Simulation summary

| Crystal | System | Theory | Remark | ¹⁷O a_iso [MHz] | ¹⁷O hyperfine coupling Axx (smallest-magnitude principal value) [MHz] | Principal ¹⁷O HFCC (middle in magnitude) [MHz] | Principal value of A(¹⁷O) with the largest magnitude [MHz] |
|---|---|---|---|---|---|---|---|
| amorphous 1:4:1 indium-gallium-zinc oxide | O atom (neighbours Ga at 1.85 Å (which has 4 O), Ga at 1.90 Å (3 O), In at 2.14 Å (6 O); 2.48 Å from the defect) at an O vacancy with one H 2.3 Å away (charge 0; as H on metal; the missing O was bonded to 1 In and 2 Ga; the metals nearest to the vacant site are Ga at 1.7 Å, Ga at 2.0 Å, In at 2.2 Å, Zn at 3.1 Å and Ga at 3.2 Å) | r2SCAN | not checked against measurements; a learned potential made the glass; this form is never the stable one in HSE06 | -30.9 | -22.9 | -23.0 | -46.7 |
| reduced-density amorphous InGaZnO4 (ρ = 5.24 g cm⁻³) | O atom (neighbours Zn at 1.91 Å (which has 3 O), In at 2.06 Å (4 O), In at 2.29 Å (6 O); 1.98 Å from the defect) with the most spin in its sphere at an O vacancy with one H 3.8 Å away (charge 0; as H on metal; the missing O was bonded to 1 In and 2 Zn; the metals nearest to the vacant site are Zn at 1.8 Å, In at 1.9 Å, Zn at 2.1 Å, Zn at 2.5 Å and Zn at 3.2 Å) | HSE06 on r²SCAN geometries | not checked against measurements; a learned potential made the glass; this form is never the stable one in HSE06 | -69.0 | -44.0 | -45.0 | -119 |